Task: estimate the r2SCAN result for amorphous In67Hf21Zn12 oxide (remark: a learned potential made the glass).
Answer: total dielectric constant (electronic + ionic) 18.0

Q: What does r2SCAN give for amorphous Hf–La–Zr–O (21.5 at.% Hf, 7.6 at.% La, 5.5 at.% Zr and 65.4 at.% O) (remark: a learned potential made the glass)?
A: The total dielectric constant (electronic + ionic) is 22.1.

Q: What does r2SCAN+rVV10 give for amorphous GeAsTeSe (atomic ratio Ge:As:Te:Se = 25:14:33:28) (remark: a learned potential made the glass)?
A: The mass density (ρ) is 4.815 g/cm^3, the modulus of elasticity is 17.3 GPa, the mean coordination number is 2.64, the average bond length d_avg is 2.527 Å and the ΔE_form is -0.0324 eV per atom.

Q: What does r2SCAN with HSE06's shift give for amorphous La–Ti–Zr–O (13.5 at.% La, 11.7 at.% Ti, 10.3 at.% Zr and 64.4 at.% O) (remark: a learned potential made the glass)?
A: The theoretical E_Tauc is 4.63 eV and the refractive index n at λ = 633 nm is 2.146.

Q: What does r2SCAN give for amorphous Hf–Al–Nb–O (18.5 at.% Hf, 12.9 at.% Al, 3.5 at.% Nb and 65.1 at.% O) (remark: a learned potential made the glass)?
A: The total dielectric constant (electronic + ionic) is 15.0.

Task: estimate the r2SCAN with HSE06's shift result for amorphous Ta–Y–O (27.5 at.% Ta, 1.4 at.% Y and 71 at.% O) (remark: a learned potential made the glass).
Answer: theoretical E_Tauc 4.69 eV and refractive index n at λ = 633 nm 2.124

Q: What does r2SCAN+rVV10 give for amorphous GeTeSe (atomic ratio Ge:Te:Se = 46:16:38) (remark: a learned potential made the glass)?
A: The mass density (ρ) is 4.992 g/cm^3, the modulus of elasticity is 27.4 GPa, the mean coordination number is 2.91, the average bond length d_avg is 2.540 Å and the ΔE_form is -0.0777 eV per atom.

Q: What does r2SCAN give for amorphous Zr–Hf–Ta–O (24.9 at.% Zr, 4.6 at.% Hf, 3.3 at.% Ta and 67.2 at.% O) (remark: a learned potential made the glass)?
A: The total dielectric constant (electronic + ionic) is 22.0.

Task: estimate the r2SCAN+rVV10 result for amorphous Mg–Zn–Ga–Hf–O (12.6 at.% Mg, 12.6 at.% Zn, 10 at.% Ga, 8.2 at.% Hf and 56.6 at.% O) (remark: a learned potential made the glass).
Answer: mass density (ρ) 5.749 g/cm^3, modulus of elasticity 113 GPa, mean coordination of the cations 4.76, average bond length d_avg 2.001 Å and ΔE_form -2.52 eV per atom

Task: estimate the r2SCAN+rVV10 result for amorphous As40Ga8Se52 (remark: a learned potential made the glass).
Answer: mass density (ρ) 4.471 g/cm^3, modulus of elasticity 17.5 GPa, mean coordination number 2.64, average bond length d_avg 2.434 Å and ΔE_form -0.120 eV per atom

Task: estimate the r2SCAN+rVV10 result for amorphous Si–Y–O–N (23.6 at.% Si, 13.8 at.% Y, 51.9 at.% O and 10.6 at.% N) (remark: a learned potential made the glass).
Answer: mass density (ρ) 3.621 g/cm^3, modulus of elasticity 98.8 GPa, mean coordination of the cations 4.86, average bond length d_avg 1.980 Å and ΔE_form -2.96 eV per atom

Task: estimate the r2SCAN with HSE06's shift result for amorphous GaGeAsTe (atomic ratio Ga:Ge:As:Te = 15:9:20:56) (remark: a learned potential made the glass; this method failed a lab check: Tauc gap, between like materials).
Answer: theoretical E_Tauc 0.734 eV

Task: estimate the r2SCAN+rVV10 result for amorphous AsSeS (atomic ratio As:Se:S = 24:40:36) (remark: a learned potential made the glass).
Answer: mass density (ρ) 3.528 g/cm^3, modulus of elasticity 11.5 GPa, mean coordination number 2.24, average bond length d_avg 2.308 Å and ΔE_form 0.0148 eV per atom

Q: What does r2SCAN give for amorphous B–Mg–Si–P–O (25.4 at.% B, 9.3 at.% Mg, 3.6 at.% Si, 2 at.% P and 59.7 at.% O) (remark: a learned potential made the glass)?
A: The total dielectric constant (electronic + ionic) is 4.94.

Task: estimate the r2SCAN result for amorphous Ta–Si–O (16.2 at.% Ta, 14.4 at.% Si and 69.4 at.% O) (remark: a learned potential made the glass).
Answer: total dielectric constant (electronic + ionic) 8.93

Task: estimate the r2SCAN result for amorphous La–Ti–Al–O (17.6 at.% La, 12.4 at.% Ti, 7.5 at.% Al and 62.5 at.% O) (remark: a learned potential made the glass).
Answer: total dielectric constant (electronic + ionic) 22.1

Task: estimate the r2SCAN+rVV10 result for amorphous SiN:H (79 at.% Si, 11 at.% N and 10 at.% H, ρ = 2.283 g/cm³) (remark: a learned potential made the glass).
Answer: modulus of elasticity 111 GPa, average bond length d_avg 2.245 Å, ΔE_form 0.0497 eV per atom and hydrostatic stress (compression positive) -0.076 GPa

Q: What does r2SCAN give for amorphous La–Si–Hf–O (20.2 at.% La, 10.6 at.% Si, 5.9 at.% Hf and 63.3 at.% O) (remark: a learned potential made the glass)?
A: The total dielectric constant (electronic + ionic) is 17.1.

Task: estimate the r2SCAN+rVV10 result for amorphous SiN:H (44 at.% Si, 25 at.% N and 31 at.% H, ρ = 1.995 g/cm³) (remark: a learned potential made the glass).
Answer: modulus of elasticity 73.9 GPa, average bond length d_avg 1.966 Å, ΔE_form -0.370 eV per atom and hydrostatic stress (compression positive) -0.76 GPa

Q: What does r2SCAN with HSE06's shift give for amorphous Ta–Si–Al–Ti–O (14.1 at.% Ta, 9.3 at.% Si, 6.7 at.% Al, 1.9 at.% Ti and 67.9 at.% O) (remark: a learned potential made the glass)?
A: The theoretical E_Tauc is 4.71 eV and the refractive index n at λ = 633 nm is 1.803.

Q: What does r2SCAN give for amorphous Ca–Si–Al–O–N (17.3 at.% Ca, 17.3 at.% Si, 8.6 at.% Al, 40.9 at.% O and 15.9 at.% N) (remark: a learned potential made the glass)?
A: The total dielectric constant (electronic + ionic) is 10.5.

Task: estimate the r2SCAN with HSE06's shift result for amorphous Bi–Zr–O (18.2 at.% Bi, 18.2 at.% Zr and 63.6 at.% O) (remark: a learned potential made the glass).
Answer: theoretical E_Tauc 3.65 eV and refractive index n at λ = 633 nm 2.275

Task: estimate the r2SCAN with HSE06's shift result for amorphous SiTeS (atomic ratio Si:Te:S = 22:58:20) (remark: a learned potential made the glass).
Answer: refractive index n at λ = 1550 nm 3.067

Q: What does r2SCAN+rVV10 give for amorphous Ti–Nb–Ba–Zr–O (11.6 at.% Ti, 9.9 at.% Nb, 7.2 at.% Ba, 5.5 at.% Zr and 65.9 at.% O) (remark: a learned potential made the glass)?
A: The mass density (ρ) is 4.758 g/cm^3, the modulus of elasticity is 79.2 GPa, the mean coordination of the cations is 6.31, the average bond length d_avg is 2.221 Å and the ΔE_form is -3.27 eV per atom.